Calculated properties

Formula, Space group, Case, Theory, Result, experiment
CaRuO4 (calcium ruthenium oxide), Pbcn, -, DFT-r2SCAN, lattice vibrational free energy at 50 K 66 meV per atom; lattice vibrational free energy at 100 K 65 meV per atom; lattice vibrational free energy at 200 K 55 meV per atom; lattice vibrational free energy at 298 K 37 meV per atom; lattice vibrational free energy at 600 K -52 meV per atom; lattice vibrational free energy at 1000 K -226 meV per atom, -
FeCl3 (ferric chloride), P312, 300 K, r2SCAN+U+rVV10, "a-axis lattice thermal conductivity 4.7 W/(m K); κL,b 4.7 W/(m K); c-axis lattice thermal conductivity 0.86 W/(m K)", -
KNbS2 (potassium niobium sulfide), P63/mmc, 600 K, DFT-r2SCAN, "a-axis lattice thermal conductivity 7.0 W/(m K); κL,b 7.0 W/(m K); c-axis lattice thermal conductivity 2.8 W/(m K)", -
Na2AgAs (sodium silver arsenide), Cmcm, 300 K, DFT-r2SCAN, median free path of the heat carriers 8.8 nm; median speed of heat-carrying phonons 1.9 km/s; median τ of heat-carrying phonons 4.3 ps, -
MgNiSnO4, Imma, -, r2SCAN+U, lattice vibrational free energy at 50 K 69 meV per atom; lattice vibrational free energy at 100 K 68 meV per atom; lattice vibrational free energy at 200 K 61 meV per atom; lattice vibrational free energy at 298 K 47 meV per atom; lattice vibrational free energy at 600 K -31 meV per atom; lattice vibrational free energy at 1000 K -190 meV per atom, -
Gd4Zr3O12 (gadolinium zirconium oxide), P-1, -, DFT-r2SCAN, √⟨u²⟩ per Cartesian component for Gd at 298 K 0.064 Å; √⟨u²⟩ per Cartesian component for Zr at 298 K 0.063 Å; √⟨u²⟩ per Cartesian component for O at 298 K 0.079 Å, -
MgCdTe2 (magnesium cadmium telluride), Cm, -, r2SCAN and r2SCAN+rVV10, highest polar LO phonon frequency 279 cm^-1, -
β-molybdenum digermanide, -, -, DFT-r2SCAN, a-axis resistivity at 300 K 33 μΩ·cm; c-axis resistivity at 300 K 20 μΩ·cm, MoGe2 (phase not stated): resistivity = 153 μΩ cm